First-principles data

formula  space group  functional  remark  lowest optical phonon at the zone centre (negative if imaginary) [cm⁻¹]
hexagonal Pu₂Ni  P-62m  PET-OMat-S (machine-learned potential)  not the ground state  34.95
MgCs2SiTeSe3  Cm  DFT-PBEsol  -  36.56